Simulation summary

formula	space group	case	functional	remark	result
MgCu4In	F-43m	Al substituting for In, 1 in 4	SG4	-	electronic density of states near the Fermi level (within about 0.4 eV) 0.399 states/eV per atom
tetragonal MnAgZn(110)	P4/nmm	3.9 Å film	r²SCAN	-	electronic density of states near the Fermi level (within about 0.2 eV) 0.829 states/eV per atom
tetragonal Ca₄Ru₄B₃C	I4mm	-	r²SCAN	-	calculated bandgap 0.00 eV
orthorhombic HfZr₃C₂N₂	Pmm2	Mo at the Zr position (Mo_Zr) (site 3 of 3), 1 in 12	GGA-PBEsol	-	electronic density of states near the Fermi level (within about 0.4 eV) 0.269 states/eV per atom
Rh2CuAl3	P2/m	-	GGA-PBEsol	doubtful: the cells may differ in a second way, such as a distortion that only some of them made, so their differences needn't come from the stated change	electronic density of states near the Fermi level (within about 0.4 eV) 0.385 states/eV per atom
rhombohedral Ti₈SiC₃	R-3m	Hf at the Ti position (Hf_Ti) (3-fold site), 1 in 16	MS-B86bl	-	electronic density of states near the Fermi level (within about 0.4 eV) 0.660 states/eV per atom
rhombohedral CdZnIn₄O₈	R3m	-	TM	-	calculated largest energy gap near the Fermi level 0.486 eV; calculated electronic gap between occupied and empty levels 0.486 eV
triclinic In₂Al₅P₃As₄	P1	neutral P vacancy defect (Vac_P) (next to 1 Al and 3 In), 42-atom cell	HSE	-	calculated largest energy gap near the Fermi level 0.755 eV; calculated electronic gap between occupied and empty levels 0.000 eV
monoclinic potassium nickel trichloride	C2/m	-	GGA-PBEsol	-	E_f -1.10 eV per atom
rhombohedral Sb₂Se₂Te	R-3m	Au at the Sb position (Au_Sb), 1 in 26	HSE	doubtful: it includes the strain energy of another functional's geometry	energy of substitution 1.40 eV
orthorhombic P₄N₆O(010)	Pnnm	6.9 Å film	HISS	-	calculated bandgap 4.38 eV
SrMgZn2Ge2	P-3m1	(11-20) surface, 10.7 Å film	HSE	doubtful: it includes the strain energy of another functional's geometry	surface formation energy 0.66 J m⁻²
Sc5Ge2Te2	Cmce	neutral Te vacancy, 36-atom cell, from the pure elements	PET-OMat-S (machine-learned potential)	-	formation enthalpy 3.65 eV
tetragonal BaY₄In₅	P4/mmm	-	r2SCAN+SOC	doubtful: it includes the strain energy of another functional's geometry	E_f -0.61 eV per atom
tetragonal Ca₅Ag₄Zn(110)	P4/mmm	7.8 Å film	HSE	doubtful: it includes the strain energy of another functional's geometry	surface formation energy 0.63 J m⁻²
monoclinic gallium vanadate(001)	C2/m	6.2 Å film	r²SCAN	-	E_vac − E_VBM 7.25 eV